Simulation summary

According to HSE, a thin (101)-oriented layer of La-Pd-Ga compound La2PdGa10 (around 13 Å in thickness, indices relative to the ordered structure's axes, outermost Ga exchanged for Al) has a WF of 4.08 eV.